| Crystal | Symmetry | Case | Functional | Calculated largest spacing between adjacent energy levels near the Fermi level [eV] | Calculated energy of the lowest unoccupied state relative to the highest occupied state [eV] |
|---|---|---|---|---|---|
| In<sub>6</sub>P<sub>5</sub>As | C222 | Ge<sub>P</sub> (site 1 of 3), 20% Ge | DFT-r2SCAN | 0.584 | 0.000 |
| Al<sub>2</sub>In<sub>2</sub>P<sub>3</sub>Sb | Pm | - | HSE06@PBE | 1.359 | 1.359 |